{"formula": "copper antimony disulfide (CuSbS2)", "sg": "C2/c", "case": "(110) face, 14.7 Å slab", "xc": "DFT (LDA)", "remark": "doubtful: it includes the strain energy of another functional's geometry", "γ_surf [J/m²]": 0.13}
{"formula": "Ca2Pd3", "sg": "P4/mbm", "xc": "MS-PBEl", "remark": "doubtful", "density of states within about 0.2 eV of the Fermi energy [states/eV per atom]": 0.330}
{"formula": "L12 TaCo3", "sg": "Pm-3m", "case": "Hf substituting for Co, 1 in 24", "xc": "DFT-r2SCAN", "remark": "doubtful", "ΔE_sub [eV]": 1.27}
{"formula": "SrNiAl2", "sg": "Cmcm", "xc": "r2SCAN+rVV10", "calculated Eg [eV]": 0.00}
{"formula": "indium antimonide (InSb)", "sg": "P3m1", "case": "Te replacing In, on 1 of 18 sublattice sites", "xc": "optB86b-vdW", "remark": "doubtful", "total magnetic moment per cell [Bohr magnetons]": 0.312, "largest local spin magnetic moment μ_spin [Bohr magnetons]": 0.050}
{"formula": "Ca2CdAsSb", "sg": "Cmc21", "xc": "DFT-HSE06", "threshold energy for strong absorption (10 per micrometer) [eV]": 2.116, "R(589 nm) [%]": 34.94, "RI at 589 nm": 3.834, "k (589 nm)": 0.455, "RI at 193 nm": 1.163, "k (193 nm)": 1.889}
{"formula": "CsRbAg6Te2S2", "sg": "Cm", "xc": "MACE-MPA-0 (machine-learned potential)", "G_VRH [GPa]": 6.28, "isotropic Young's modulus in the Voigt–Reuss–Hill (VRH) scheme [GPa]": 16.13, "maximum phonon frequency at Γ (simulation cell) [1/cm]": 316.8, "excess enthalpy over a mechanical mixture of C2/m CsRbAg6Te4 and C2/m CsRbAg6S4 [meV/atom]": 5.339, "Poisson's ratio from the Hill-averaged bulk and shear moduli": 0.284, "polycrystalline longitudinal elastic wave velocity vl [km s⁻¹]": 2.127}
{"formula": "PtPd3Au2", "sg": "P4/mmm", "case": "neutral Au vacancy, 24-atom cell, from the pure elements", "xc": "PET-MAD-S 1.6 (machine-learned potential)", "defect formation energy [eV]": 1.31}
{"formula": "Ba2Ir2BGe2", "sg": "C2/m", "xc": "DFT-r2SCAN", "cell volume per atom [Å³/atom]": 23.5}
{"formula": "PdCuGaO4", "sg": "Imma", "case": "neutral Cu on the Pd site, 28-atom simulation cell, with respect to the elemental phases", "xc": "DFT (LDA)", "remark": "doubtful: it includes the strain energy of another functional's geometry", "defect formation energy [eV]": 0.38}
{"formula": "LaNi3Si2", "sg": "P63/mmc", "case": "(10-10) face, 3.4 Å slab", "xc": "DFT-r2SCAN", "γ_surf [J/m²]": 1.96}
{"formula": "ScHf6N8", "sg": "Fm-3m", "case": "neutral Sc on the Hf site, supercell of 30 atoms", "xc": "DFT-PBEsol", "density of states within about 0.4 eV of the Fermi energy [states/eV per atom]": 0.145}
{"formula": "Y2Ga4ScAlN8", "sg": "Amm2", "xc": "WC", "harmonic average of the effective mass of holes over crystal directions [m_e]": 2.079}
{"formula": "MnPd6Bi", "sg": "P4/mmm", "case": "neutral Pd vacancy (next to 4 Bi and 8 Pd), supercell of 32 atoms", "xc": "DFT-r2SCAN", "density of states within about 0.4 eV of the Fermi energy [states/eV per atom]": 0.586, "spin polarization ratio near the Fermi energy [%]": -0.95, "total magnetic moment per cell [Bohr magnetons]": 19.24, "largest local spin magnetic moment μ_spin [Bohr magnetons]": 4.331}
{"formula": "NaBeP", "sg": "P4/nmm", "case": "(101) surface, 13.0 Å film", "xc": "DFT-HSE06", "calculated direct gap Eg,dir [eV]": 1.230}
{"formula": "α-thorium tetrachloride", "case": "(101) face, 11.5 Å slab", "xc": "DFT-PBEsol", "valence band maximum below the vacuum level [eV]": 8.18}
{"formula": "Sr2InNbO6", "sg": "P21/c", "case": "(010) face, 8.6 Å slab", "xc": "DFT-HSE06", "γ_surf [J/m²]": 1.15}
{"formula": "GeSiN2O", "sg": "Pmm2", "case": "S substituting for N (next to 1 Ge and 2 Si), 1 in 16", "xc": "r2SCAN+D3(BJ)-ATM", "total magnetic moment per cell [Bohr magnetons]": 1, "largest local spin magnetic moment μ_spin [Bohr magnetons]": 0.152}
{"formula": "CoCuO3", "sg": "R-3", "xc": "CHGNet 0.3.0 (machine-learned potential)", "cell volume per atom [Å³/atom]": 9.4}
{"formula": "antimony telluride (Sb2Te3)", "case": "two-dimensional structure", "xc": "DFT (LDA)", "valence band maximum below the vacuum level [eV]": 5.16}
{"formula": "CaYPt4In2", "sg": "P-6m2", "xc": "PET-OMat-S (machine-learned potential)", "cell volume per atom [Å³/atom]": 20.9}
{"formula": "Li2AlGaSe4", "sg": "P-42m", "xc": "DFT-HSE06", "calculated Eg [eV]": 2.55}
{"formula": "Sr2MgAu", "case": "thin film exposing the (110) face, around 8 Å in thickness, indices relative to the ordered structure's axes, outermost Au exchanged for Ag", "xc": "DFT-HSE06", "calculated Eg [eV]": 0.00}
{"formula": "Ag2InBS4", "sg": "I-4", "case": "(100) face, 8.3 Å slab", "xc": "DFT-r2SCAN", "valence band maximum below the vacuum level [eV]": 5.80}